Simulation summary

LaIn3 [Pm-3m], on the lattice of LuIn3 by LDA → lowest q = 0 optical phonon frequency ν_opt (minus sign if imaginary) 98.08 cm^-1
In3GaP4 [P-43m] by GGA-PBE → lowest q = 0 optical phonon frequency ν_opt (minus sign if imaginary) 66.64 cm^-1
B₂NAs [P4̄m2], biaxially strained by +0.5% in the (110) plane by r²SCAN → lowest q = 0 optical phonon frequency ν_opt (minus sign if imaginary) 321.5 cm^-1
BaCdBiF [P4/nmm], uniaxial strain ∥ [001]: -2% by r²SCAN → lowest q = 0 optical phonon frequency ν_opt (minus sign if imaginary) 32.47 cm^-1
2H delafossite copper(I) gallium oxide by MACE-MPA-0+D3(BJ) (machine-learned potential) → lowest q = 0 optical phonon frequency ν_opt (minus sign if imaginary) 48.39 cm^-1
WMoN₂ [Pmm2], uniaxial strain ∥ [010]: +0.75% by r²SCAN → lowest q = 0 optical phonon frequency ν_opt (minus sign if imaginary) 95.71 cm^-1
AlN [Fm-3m], +2% uniaxial strain along [111], other dimensions held by GGA-PBEsol → lowest q = 0 optical phonon frequency ν_opt (minus sign if imaginary) 436.1 cm^-1
CaMgB₈ [Pmn2₁] by PET-OMat-S (machine-learned potential) → lowest q = 0 optical phonon frequency ν_opt (minus sign if imaginary) 123.7 cm^-1